Cu$_{8}$NiP$_{3}$ (space group P6$_{3}$) by r2SCAN meta-GGA => total magnetic moment per atom 0.00 μB/atom
GeSi$_{2}$O$_{6}$ (space group C2) by r²SCAN+rVV10 => total magnetic moment per atom 0.00 μB/atom
Al$_{5}$SbSi$_{2}$Te$_{4}$ (space group C2/m) by r²SCAN+D4 => total magnetic moment per atom 0.00 μB/atom
Y3Nb6C8 (space group P-31m) by r2SCAN meta-GGA => total magnetic moment per atom 0.04 μB/atom